Within PBEsol + spin-orbit coupling + Landauer transport, O at the Σ9 (114)[1-10] symmetric tilt grain boundary in bcc W (interstitial, 2.35 solute atoms per nm²) (remark: the same calculation in r2SCAN missed its lab check on pure metals' clean boundaries; the functionals differ widely on the added resistance; may not be converged) is found to have a specific resistance added to the clean boundary's of 0.010 fΩ m², a specific resistance of 1.61 fΩ m², a mean electron reflection probability of 56.4 % and a Landauer conductance per area of 0.3515 ×10¹⁵ S/m².